Simulation summary

Pd4Pt3Rh (space group Pmm2, #25)
functional: DFT (r2SCAN)
avg. Bader charge (Rh): 0.22 e
avg. Bader charge (Pd): 0.08 e
avg. Bader charge (Pt): -0.18 e

P3Sr2U (space group C2/m, #12)
functional: r²SCAN+rVV10
out-of-plane (⊥ ab) electron effective mass m*: 5.1 m_e
electron effective mass along a: 7.5 m_e
electron mass parallel to the b-axis: 10 m_e

Mn5NbO24P6 (space group P1, #1)
functional: r²SCAN+U
G-modulus: 45.3 GPa
Young's modulus: 120 GPa
Poisson's ratio σ: 0.33
volumetric mass density: 3.45 g/cm3
bulk modulus: 111 GPa
universal elastic anisotropy index: 0.44

Sr6Bi2AsSe (space group P21/c)
functional: r²SCAN+rVV10
D(EF): 0.26 per eV per atom

K2Nd(NO3)5·2H2O (space group Fdd2)
functional: DFT (r2SCAN)
me* (DOS): 16 m_e
Nc at 300 K: 1.6e+21 cm^-3
energy difference between the first and second conduction bands: 0.00 eV
hole effective mass mh*: 37 m_e
hole density-of-states effective mass: 15 m_e
Nv at 300 K: 1.5e+21 cm^-3

HfFeP (space group P-62m)
functional: DFT (r2SCAN)
G-modulus: 111 GPa
Young's modulus: 278 GPa
Poisson's ratio σ: 0.25
volumetric mass density: 10.5 g/cm3
bulk modulus: 185 GPa
universal elastic anisotropy index: 0.26

AuSn3Sr2 (space group Fmmm, #69)
functional: DFT (r2SCAN)
plasma frequency: 2.05 eV
√⟨v_F²⟩: 4.58 ×10⁵ m/s
ρ0λ product: 57.9 ×10⁻¹⁶ Ω m²
smallest intraband plasma frequency: 1.39 eV
maximum Drude plasma frequency: 2.37 eV
resistivity scaling figure of merit ρλ for the best axis: 44.4 ×10⁻¹⁶ Ω m²

CAS2 (space group P-1, #2)
functional: DFT (r2SCAN)
bandgap pressure coefficient αP: 51.8 meV/GPa
calculated dE_g/d ln V: -4.49 eV
bulk modulus: 86.7 GPa
lab value: CaAl2Si2O8 (anorthite, P-1): bulk modulus = 80 GPa (single crystal, high-pressure X-ray diffraction)

Ba3In2Pt4Zn2 (space group P-3m1, #164)
functional: DFT (r2SCAN)
D(EF): 0.35 per eV per atom

K3PtF7 (space group P4/mbm)
functional: DFT (r2SCAN)
me*[001]: 2.1 m_e

HfO3Tl2 (space group P21/m, #11)
functional: r²SCAN+rVV10
mean atomic volume: 17.6 Å3/atom

BaIrZr (space group P4/nmm, #129)
functional: DFT (r2SCAN)
avg. Bader charge (Ba): 1.04 e
avg. Bader charge (Zr): 1.41 e
avg. Bader charge (Ir): -2.45 e

Fe2IrPt2 (space group Immm, #71)
functional: DFT (r2SCAN)
maximum sphere-projected spin moment: 3.33 Bohr magnetons

ordered ScIn0.2Al0.8 (space group P4/mmm, #123)
functional: DFT (r2SCAN)
scandium 3d density of states at the Fermi energy per eV per scandium atom: 0.59
indium 5s density of states at the Fermi energy per eV per indium atom: 0.038
indium 5p density of states at the Fermi energy per eV per indium atom: 0.11
aluminum 3p density of states at the Fermi energy per eV per aluminum atom: 0.095

F19O5V6 (space group P1, #1)
functional: r²SCAN+U+rVV10
effective mass of electrons in the [1−10] direction: 3.2 m_e

Ba2Ge4Mg3 (space group C2/m, #12)
functional: hybrid DFT (HSE06)
calculated E_gap: 0.00 eV